Computed values

compound & symmetry & system & functional & remark & result \\
\hline
a single Ge adatom on W(100) & - & - & r²SCAN+rVV10 & not checked against measurements; the program warned about an electronic state; the slab's magnetism may be an artefact & adsorption energy relative to the free atom (negative = bound) -6.512 eV \\
(101)-oriented alpha-cristobalite SiO$_{2}$ with 4.9 Q3 Si-OH surface sites per nm² & - & band of the Si-O stretch of OH bonded to Si (one mode per cell) at the reacting site after the step La-O-H* + Hf(NMe2)4 → La-O-Hf(NMe2)3* + HNMe2 (earlier: LaCp3 binds at O-H and loses Cp as CpH, then H2O replaces the grafted group's Cp with OH, releasing CpH (twice)), 1.6 nm² per periodic cell & rev-vdW-DF2 & other bonds also changed, which the equation doesn't show; the product may have lower forms & mean internuclear distance r of the bonds taking part in the stretch 1.655 angstrom \\
B at the Ru(0001)/N-terminated wurtzite AlN(000-1) coincidence interface & - & one solute per 0.76 nm² of interface, lattice-matched at 4:3 surface cells with a 30° twist, mismatch strain of 0.5% and 0.5% taken up by AlN & r2SCAN & not checked against measurements; an idealized interface, with no sites tried inside the AlN & fracture-surface segregation energy of an interstitial solute relative to bulk Ru, solute on the Ru side (negative if bound) -1.19 eV \\
gaseous GaH(OMe) & - & name: hydrido(methoxo)gallium & binary-encounter-Bethe (BEB) theory on G0W0 levels//ωB97X-D3(BJ) & this method missed its lab check & maximum of the total ionization cross section σ$_{ion}$(E) for electron collisions 8.67 Å² \\
a-In–Ga–Zn–O with cation ratio In:Ga:Zn = 5:1:6 & - & In atom (bonded to 6 O; to 5 O without the defect; 3.66 Å from the defect) at an O vacancy (charge 0; the missing O was bonded to 4 Zn; nearest metals Zn at 1.5 Å, Zn at 1.6 Å, Zn at 1.7 Å, Zn at 2.9 Å and Zn at 3.2 Å) & r2SCAN & not checked against measurements; a learned potential made the glass; with the core hole its sign may differ & initial-state ΔBE(In 1s) vs. the In mean in the defect-free film -0.32 eV; initial-state contribution to the In 1s binding energy shift, referenced to the same atom with no defect present -0.17 eV \\
α-Al2O3 & R-3c & Ag on Al's site, charge +1, spin 1/2, about C1 symmetry, nucleus: O with 3 Al at 1.85 to 1.99 Å and 1 Ag at 2.12 Å, 2.12 Å from the atom with the most spin & HSE06 & - & principal component of A(¹⁷O) with the smallest absolute value -13.9 MHz; intermediate-magnitude principal value of the ¹⁷O hyperfine tensor -14.1 MHz; largest-magnitude principal value of the ¹⁷O hyperfine tensor -139 MHz; core spin-polarisation contribution to A$_{iso}$(¹⁷O) 34.8 MHz \\
MoOCl$_{4}$ adsorbed on NH-precovered Mo(321) with 10.8 NH per nm² & - & slab cell with a surface area of 1.11 nm² & rev-vdW-DF2 & this method missed its lab check on clean surfaces; the layer rearranges into a higher form than its reference, and a lower one may exist; a pose with a barely broken bond is lower; an adsorbed state may be short-lived & energy of adsorption (negative = exothermic) -3.89 eV \\
β-Ga$_{2}$O$_{3}$ & - & Ca$_{\mathrm{Ga}}$–V$_{\mathrm{Ga}}$, charge -1, spin 1/2, on the Ga site with 4 O at a mean 1.84 Å and the Ga site with 6 O at a mean 2.00 Å, about C1 symmetry, nucleus: Ga with 4 O at 1.80 to 1.97 Å, 2.71 Å from the atom with the most spin & PBEsol on HSE06 geometries & the isotropic part lacks core polarization & ⁶⁹Ga isotropic hyperfine coupling -46.6 MHz; ⁶⁹Ga anisotropic hyperfine parameter b (A∥ = a + 2b) -1.75 MHz \\
ZrN & Fm-3m & Hf$_{\mathrm{Zr}}$ defect, chemical potentials bounded by the elemental phases or spontaneous vacancy formation, competing compounds not considered & r2SCAN & not checked against measurements & solution energy of Hf under Zr-rich conditions, relative to bulk Hf -0.32 eV; solution energy of Hf under N-rich conditions, relative to bulk Hf -2.54 eV \\
amorphous InGaZnO$_{4}$ surface with 6.9 OH groups per nm² & - & band of the twist of CH2 bonded to C and N (mixed with the wag of CH2 bonded to C and N; the higher in wavenumber of 2 such; one mode per cell) at the reacting site before the step O-H* + O-SiH2(NEt2)* → (O)2SiH2* + HNEt2 (earlier: SiH2(NEt2)2 binds at O-H and loses NEt2 as HNEt2), 1.2 nm² per periodic cell & PBEsol & not checked against measurements; one small patch, and a learned potential made the glass; rough, from few k-points & infrared band strength per cell, summed over the two in-plane axes 0.4 km/mol \\
polar-face SiO$_{2}$/4H-SiC structure with one Si atom near the interface replaced by B & - & 4H-SiC(0001) Si-face/SiO$_{2}$, interface no. 1, 3.7 Å on the semiconductor side & r2SCAN & one site in one model; the same calculation in HSE06 missed its lab check & (0/-1) charge transition level above the VBM of 4H-SiC 0.09 eV \\
outward diffusion of H at the stepped Rh(211) surface & - & the most weakly bound atom of an adsorbed layer of 15.5 H atoms/nm² (11 per cell), with the others left on the surface, from its most stable site up to 2.15 Å deep to that on the surface & BEEF-vdW on rescaled rev-vdW-DF2 geometries & not checked against measurements & overall energy barrier without zero-point correction 0.13 eV \\
substitutional Cu on the Ni site at the coincidence-site-lattice interface between Si-terminated NiSi$_{2}$(111) and Ti-terminated TiN(111) & - & one solute per 0.88 nm² of interface, lattice-matched at 7:12 surface cells with a 10.9° twist, mismatch strain of -2.8% and -2.8% taken up by TiN & r2SCAN & not checked against measurements; an idealized interface, with no sites tried inside the TiN; the conductor would break within itself first & ΔE$_{FS}$ of a substitutional solute, bulk NiSi$_{2}$ site to NiSi$_{2}$ fracture surface (negative if bound) -0.45 eV \\
bixbyite In$_{2}$O$_{3}$ & Ia-3 & C$_{\mathrm{O}}$–Ti$_{\mathrm{In}}$, charge +2, spin 1/2, on the In site with 6 O at a mean 2.19 Å, about C1 symmetry, nucleus: O with 4 In at 2.11 to 2.25 Å, 3.45 Å from the atom with the most spin & HSE06 & - & isotropic hyperfine interaction with the oxygen-17 nucleus -10.1 MHz; A$_{dip}$(¹⁷O) (A∥ = A$_{iso}$ + 2A_dip) -3.75 MHz; ¹⁷O quadrupole coupling constant 1.79 MHz; asymmetry parameter of the electric-field-gradient (EFG) tensor 0.50; atomic spin population (Voronoi partitioning) 0.024 electrons; spin-up minus spin-down s occupation in the atom's PAW sphere 0.001 electrons \\
single adatom of In at a step of type A (square microfacet) on Pt(111) & - & - & transition-state theory on RPBE with PBEsol's prefactor & the same calculation in r2SCAN+rVV10 missed its lab check on barriers; the prefactor is assumed, and may be tenfold off & push-out rate per path for descending the step at 25 °C 110 s⁻¹; push-out rate per path for descending the step at 100 °C 11000 s⁻¹; push-out rate per path for descending the step at 250 °C 2.3e+06 s⁻¹; push-out rate per path for descending the step at 400 °C 4.4e+07 s⁻¹ \\
amorphous In-Zn oxide (In:Zn = 5:1) & - & In atom (bonded to 6 O; to 5 O without the defect; 2.70 Å from the defect) at interstitial H (charge +1; as a hydroxyl; nearest metals Zn at 2.5 Å, Zn at 2.5 Å, In at 2.7 Å, In at 2.7 Å and In at 2.8 Å) & HSE06 on r²SCAN geometries & such values missed their lab check, which had only other elements; a learned potential made the glass & QCC C_Q for In-115 223 MHz \\